First-principles data

substrate-free HfO$_{2}$ film 8 cation layers thick, cut parallel to the (112) plane of the tetragonal P42/nmc crystal, indexed on a 3.6 × 3.6 × 5.2 Å cell, with 1 × (O replaced by NH) on each face per 36 Å² cell by r²SCAN+rVV10 (remark: the same calculation in HSE06 missed its lab check; it may have no barrier to the lower form; sensitive to the arrangement of H; only metastable; the k-mesh can miss a band edge) -> IP (bulk VBM, average of both sides) 7.36 eV
a free-standing (111) film of 2 cation layers cut from polar orthorhombic (Pca21) Hf0.5Zr0.5O2, polar axis c, Hf and Zr in alternate planes, with 1 × (OH⁻ added on the positive face and H⁺ added on the negative face) per 45 Å² cell by one-shot HSE06 on r²SCAN+rVV10 orbitals and geometries (remark: this method missed its lab check; sensitive to the arrangement of H; the k-mesh can miss a band edge) -> ionization energy from the bulk VBM at the positive polar surface 7.72 eV, ionisation potential from the bulk valence band maximum at the negatively polarised face 7.32 eV
substrate-free ZrO$_{2}$ film with a thickness of 8 cation layers, cut parallel to the (110) plane of the polar Pca21 crystal, polar axis c, with 5 H2O taken up on each face per 37 Å² cell by r²SCAN+rVV10 (remark: not checked against measurements; some molecules are loosely bound and turn easily; sensitive to the arrangement of H; the k-mesh can miss a band edge) -> ionization energy averaged over both surfaces 5.83 eV, electron affinity averaged over both surfaces 1.29 eV, calculated E$_{gap}$ (counting any surface states) 4.54 eV
6-cation-layer unsupported (001) slab of anatase TiO$_{2}$ (space group I41/amd), 2×2 cell, with 8 H2O taken up on each face per 57 Å² cell by one-shot HSE06 on r²SCAN+rVV10 orbitals and geometries (remark: this method missed its lab check; some molecules are loosely bound and turn easily; sensitive to the arrangement of H; the k-mesh can miss a band edge) -> IP (bulk VBM, average of both sides) 7.12 eV